[rev-vdW-DF2//r2SCAN+rVV10] a-Si3N4 with 4.3 NH2/nm² and 4.3 NH/nm², reaction N-H* + Ru(EtCp)2 → N-Ru(EtCp)* + EtCpH (Ru(EtCp)2 = bis(ethylcyclopentadienyl)ruthenium) at a full inhibitor layer of trichloro(propyl)silane (bound by Si(nPr)Cl3 + H* → SiC3H7Cl2* + HCl; 2.6 per nm²), A = 1.16 nm² per cell (remark: not checked against measurements; a higher saddle may lie on the way; its edge-sharing tetrahedra may be unusually reactive; one patch of a glass that a learned potential made; the slab has a lower form): transition-state energy (relative to the separated reactants) = 3.34 eV, activation barrier (from the adsorbed state) = 4.15 eV, shift of the transition-state energy by the inhibitor (inhibited less uninhibited surface, each at its best site) = 1.72 eV
[ωB97M-V//r2SCAN+rVV10] amorphous SiO2 with 4.1×10¹⁴ OH/cm², reaction Mo(CO)6 → Mo(CO)5* + CO at a full inhibitor layer of butanoic acid (bound by nPrCOOH + OH* → C4H7O2* + H2O; 3.4 per nm²), A = 1.45 nm² per cell (remark: not checked against measurements; one patch of a glass that a learned potential made; the slab has a lower form): transition-state energy (relative to the separated reactants) = 0.73 eV, activation barrier (from the adsorbed state) = 1.32 eV, shift of the transition-state energy by the inhibitor (inhibited less uninhibited surface, each at its best site) = 0.51 eV, reaction energy (from the separated reactants to the adsorbed products) = 0.23 eV, reaction energy (from the separated reactants to the separated products) = 0.54 eV
[rev-vdW-DF2//r2SCAN+rVV10] bare W(110), reaction HfCp(NMe2)3 → Hf(C5H5)(NMe2)2* + NMe2* (HfCp(NMe2)3 = (cyclopentadienyl)tris(dimethylamido)hafnium) at a full inhibitor layer of trimethylamine (bound by NMe3 → C3H8N* + ½ H2; 3.4 per nm²), 1.48 nm² cell (remark: not checked against measurements; from a constrained structure, not a true saddle): transition-state energy (relative to the separated reactants) = 3.41 eV, activation barrier (from the adsorbed state) = 4.03 eV, shift of the transition-state energy by the inhibitor (inhibited less uninhibited surface, each at its best site) = 5.79 eV
[optB88-vdW//r2SCAN+rVV10] TiN(111) with θ(O) = 1 at the next N sites and θ(H) = 1/3 on top of the O, reaction O-H* + MoO2Cl2 → O-MoO2Cl* + HCl at a full inhibitor layer of trimethoxy(propyl)silane (bound by Si(nPr)(OMe)3 + H* → SiC5H13O2* + CH4O; 1.8 per nm²), less one molecule per cell,, A = 1.62 nm² per cell (remark: not checked against measurements; from a constrained structure, not a true saddle; the products lie above the transition state): transition-state energy (relative to the separated reactants) = -0.73 eV, shift of the transition-state energy by the inhibitor (inhibited less uninhibited surface, each at its best site) = -0.37 eV
[rev-vdW-DF2//r2SCAN+rVV10] clean Ru(0001) surface, reaction RuCpEt(CO)2 → C9H9O2Ru* + H* (by C-H scission; RuCpEt(CO)2 = dicarbonyl(cyclopentadienyl)(ethyl)ruthenium) at a full inhibitor layer of acetic acid (bound by AcOH → C2H3O2* + ½ H2; 7.6 per nm²), less one molecule per cell,, A = 1.57 nm² per cell (remark: not checked against measurements): transition-state energy (relative to the separated reactants) = 0.94 eV, activation barrier (from the adsorbed state) = 1.37 eV, shift of the transition-state energy by the inhibitor (inhibited less uninhibited surface, each at its best site) = 3.46 eV
[rev-vdW-DF2//r2SCAN+rVV10] clean Cu(111) surface, reaction Hf(OtBu)4 → Hf(OtBu)3* + OtBu* (Hf(OtBu)4 = tetrakis(tert-butoxo)hafnium) at a full inhibitor layer of butanethiol (bound by BuSH → C4H9S* + ½ H2; 6.1 per nm²), less one molecule per cell,, A = 1.48 nm² per cell (remark: not checked against measurements; a surface atom is drawn up, over an unknown barrier; from a constrained structure, not a true saddle): transition-state energy (relative to the separated reactants) = 3.88 eV, activation barrier (from the adsorbed state) = 4.62 eV, shift of the transition-state energy by the inhibitor (inhibited less uninhibited surface, each at its best site) = 4.23 eV
[rev-vdW-DF2//r2SCAN+rVV10] amorphous Al2O3 with 7.2×10¹⁴ OH/cm², reaction O-[C3H7Cl2Si]* + MoO2Cl2 → O-MoOCl2(O[C3H7Cl2Si])* at a full inhibitor layer of trichloro(propyl)silane (bound by Si(nPr)Cl3 + H* → SiC3H7Cl2* + HCl; 2.7 per nm²), A = 1.11 nm² per cell (remark: not checked against measurements; an unconfirmed saddle; one patch of a glass that a learned potential made; the slab has a lower form): transition-state energy (relative to the separated reactants) = 0.47 eV, activation barrier (from the adsorbed state) = 1.09 eV
[rev-vdW-DF2//r2SCAN+rVV10] amorphous HfO2 with 6.7 OH per nm², reaction O-H* + HfCl4 → O-HfCl3* + HCl at a full inhibitor layer of ethanol (bound by EtOH + OH* → C2H5O* + H2O; 5.9 per nm²), less one molecule per cell,, 1.19 nm² cell (remark: not checked against measurements; one patch of a glass that a learned potential made): transition-state energy (relative to the separated reactants) = 0.64 eV, activation barrier (from the adsorbed state) = 1.16 eV, shift of the transition-state energy by the inhibitor (inhibited less uninhibited surface, each at its best site) = 1.96 eV, reaction energy (from the separated reactants to the adsorbed products) = 0.59 eV, reaction energy (from the separated reactants to the separated products) = 0.72 eV